crystal, space group, case, functional, remark, result, expt.
rhombohedral CoNi₃, R3̄m, "ε = -1.5% along [0001], all other strain components zero", DFT-LDA, -, net magnetic moment μ 0.83 μ_B/atom, "unstrained CoNi3 (Fm-3m): saturation moment per atom = 0.9 μB (extrapolated to 0 K and infinite field, magnetic induction)"
rhombohedral In₄NPAs₂, R3m, uniaxially strained by -3% along [0001], GFN1-xTB (tight binding), -, "energy difference ΔE with respect to the unstrained lattice 4.339 meV/atom; σ (uniaxial, tension positive) -1.939 GPa", -
cubic Tl₃NiF₆, Fm3̄m, -, PBE+U, -, net magnetic moment μ 0.11 μ_B/atom, -
trigonal Mg₃CdZn₂O₆, P3m1, uniaxially strained by -1% along [112̄0], DFT (PBE), -, electron band mass 0.29 m₀, -
tetragonal YPdInO₄, I4mm, -, r2SCAN meta-GGA, -, calculated electronic band gap 0.35 eV, -
SrIr2, Fd-3m, -, DFT (PBE), -, lowest zone-center optical phonon frequency (negative if imaginary) -31.94 1/cm, -
Sr2CuCl4I2, I4/mmm, at 4.5 GPa, DFT (PBE), -, density of states within about 0.2 eV of the Fermi energy 0.281 states/eV per atom, -
InSe, -, "ultrathin sheet, under an in-plane biaxial strain of +3%", PBE0@PBE, -, calculated lowest direct band-gap energy E_dir 2.212 eV, -
zincblende InP, -, -, PET-OMat-S+D3(BJ) (machine-learned potential), -, Vickers hardness predicted by an empirical model 4.536 GPa; longitudinal wave velocity of the polycrystalline aggregate 4.685 km s⁻¹; shear sound speed (polycrystalline) 2.519 km s⁻¹; Θ_D (elastic) 284.2 K, "microindentation hardness = 540 kgf/mm², longitudinal speed of sound = 5.13 km/s (zincblende, 300 K), transverse speed of sound = 3.08 km/s, Debye temperature = 322 K (calorimetric, low-temperature specific heat)"
monoclinic ordered CdS₀.₈Se₀.₂, Cm, (010) plane strained biaxially by +2%, PET-OMAD-S (machine-learned potential), -, volume per atom 25.9 Å³/atom, -
orthorhombic CoNiGeSi, Pmc2₁, uniaxially strained by +0.75% along [010], DFT (PBEsol), -, longest Ni–X distance (X = first-shell neighbor) 2.762 angstrom; mean transverse strain ε_trans -0.277 %, -
orthorhombic HfWO₅, Pmn2₁, pressure: 5 GPa, PBE0@PBE, -, calculated electronic band gap 3.12 eV, -
monoclinic Ge₂BiSb₃Te₈, Cm, uniaxially strained by -0.8% along [100], DFT (PBEsol), -, "energy difference ΔE with respect to the unstrained lattice 0.296 meV/atom; σ (uniaxial, tension positive) -0.376 GPa", -
L12 PtNi3, Pm-3m, on the lattice of MnNi3, DFT (PBE), -, average distance from each atom to its closest neighbor 2.521 angstrom; average distance from the Pt site to its 12 nearest neighbors 2.521 angstrom, -
Pb2Zn2Se2TeS, P3m1, -, DFT (PBEsol), doubtful, direction-averaged optical dielectric constant 9.197; directionally averaged long-wavelength refractive index 3.033, -
Sb₂OS₂, -, "ultrathin sheet, +2.4% in-plane uniaxial strain perpendicular to the shortest lattice vector", PBEsol+D3, -, ionisation energy 5.31 eV, -